First-principles data

formula & space group & functional & result \\
\hline
Sc6SnAs2S3 & C2/m & r2SCAN & unscreened plasma energy of free electrons 3.80 eV; least unscreened plasma energy over polarisations 3.65 eV; lowest plasmon 17.79 eV; sunlight absorbed by an opaque piece 57 %; daylight through a 10 nm film 39 %; width of hyperbolic range 0.00 eV \\
HfZr8 & P6/mmm & r2SCAN & unscreened plasma energy of free electrons 3.79 eV; least unscreened plasma energy over polarisations 3.73 eV; lowest plasmon 8.99 eV; sunlight absorbed by an opaque piece 40 %; daylight through a 10 nm film 17 %; width of hyperbolic range 0.00 eV \\
LaPdIn6 & P4/mmm & r2SCAN & unscreened plasma energy of free electrons 4.47 eV; least unscreened plasma energy over polarisations 3.46 eV; lowest plasmon 11.73 eV; plasmonic quality −ε1/ε2 at 633 nm 0.09; sunlight absorbed by an opaque piece 35 %; daylight through a 10 nm film 15 % \\
Ba2PdCu3Ge4 & P-4m2 & r2SCAN & unscreened plasma energy of free electrons 4.69 eV; least unscreened plasma energy over polarisations 2.28 eV; lowest plasmon 12.29 eV; plasmonic quality −ε1/ε2 at 633 nm 0.64; sunlight absorbed by an opaque piece 39 %; daylight through a 10 nm film 45 % \\